DFT results

[DFT (PBE)] In2ScYN4 [Cm], [001]–[010] shear strain: +3%: average electron effective mass = 0.15 m₀
[DFT (r2SCAN)] La3Si2N3O4 [I-4m2], in the La3Ti2N3O4 lattice: average electron effective mass = 0.37 m₀
[DFT (PBEsol)] ScKO2 [I4_1/amd]: average electron effective mass = 0.79 m₀
[DFT (r2SCAN)] Al4Zn3Mg3N8 [C2], +3% axial strain in the [010] direction: average electron effective mass = 0.24 m₀
[DFT (PBEsol)] WBi2O6 [Aea2], +1.6% axial strain in the [001] direction (remark: doubtful): average electron effective mass = 1.86 m₀
[DFT (PBE)] Y3Sc2InN6 [P3m1], +0.5% biaxial strain in the (0001) plane: average electron effective mass = 0.32 m₀
[DFT-LDA] BiCoZr [F-43m]: average electron effective mass = 1.57 m₀
[DFT-LDA] ordered AlP0.75As0.25 [I-42m], +1% biaxial (001) strain at constant perpendicular cell length (remark: doubtful): average electron effective mass = 0.31 m₀
[DFT (PBEsol)] Li3KH8N4 [I-4]: average electron effective mass = 0.56 m₀
[PW91] GeTi3O8 [Pmmm], on the lattice of GeSn3O8: average electron effective mass = 0.35 m₀
[DFT (r2SCAN)] rock-salt LiCl [Fm-3m], at 3 GPa: average electron effective mass = 0.42 m₀
[DFT (PBEsol)] Sn2TlCsCl6 [P4/mmm]: average electron effective mass = 0.14 m₀
[PBE+D3(BJ)] B1 ZnO: average electron effective mass = 0.18 m₀ [experimental value: ZnO (P63mc): electron mass 0.24 m_e (298 K)]
[DFT (PBE)] cubic ZnKF3, uniaxial ε_[001] = +2%, ε_⊥ = 0: average electron effective mass = 0.45 m₀
[mBJ] PtSnS4 [P2/m]: average electron effective mass = 0.55 m₀
[DFT (PBEsol)] 2H-SiC [P63mc]: average electron effective mass = 0.35 m₀ [experimental value: SiC (phase not stated): electron mass 0.6 m_e]
[revPBE+D3(BJ)] Ga2SrAs2 [P2_1/c], -3% biaxial (001) strain at constant perpendicular cell length: average electron effective mass = 0.30 m₀
[DFT (PBEsol)] ordered Mg0.2Zn0.8O [C2/m]: average electron effective mass = 0.22 m₀
[DFT (PBE)] ordered Sc0.75In0.25N [Pm-3m], -2.4% (001) biaxial strain (remark: doubtful: the gap is so narrow that the bands may be inverted): average electron effective mass = 0.31 m₀
[r2SCAN+rVV10] Sn2Ge2SeTe3 [Pm]: average electron effective mass = 0.20 m₀
[DFT (PBE)] ordered Sn0.5Si0.5O2 [I4_1md]: average electron effective mass = 0.26 m₀
[DFT (PBEsol)] MnNaAs [P4/nmm], +2.4% (110) biaxial strain (remark: doubtful: the gap is so narrow that the bands may be inverted): average electron effective mass = 1.87 m₀
[DFT (PBE)] Ge6SiO8 [P6_3mc] (remark: doubtful): average electron effective mass = 0.59 m₀
[r2SCAN+D3(BJ)] α-Bi2SeO5, -1.5% (100) biaxial strain: average electron effective mass = 0.71 m₀
[revPBE] Sn3SSe5, sheet, +2% biaxial strain in its plane (remark: doubtful): average electron effective mass = 0.36 m₀
[DFT (r2SCAN)] Pb2ZrHfO6 [R3m]: average electron effective mass = 0.37 m₀
[DFT (PBE)] Sn2Ge3SiN8 [Pm]: average electron effective mass = 0.22 m₀
[BLYP] GaZnYO4 [R3m], +1.6% biaxial (10-10) strain at constant perpendicular cell length: average electron effective mass = 0.35 m₀
[DFT (PBEsol)] cubic TiBaO3 (remark: doubtful: the pseudopotential, basis or grid may have caused an error): average electron effective mass = 0.61 m₀ [experimental value: TiBaO3 (P4mm): electron mass 6.5 m_e (n-type)]
[PBE+SOC] LiNbO2 [P63/mmc]: average electron effective mass = 1.67 m₀
[GLLB-SC] Zn2CdSe3 [P3m1]: average electron effective mass = 0.11 m₀
[DFT (r2SCAN)] Tl2SnCl6 [Fm-3m]: average electron effective mass = 0.48 m₀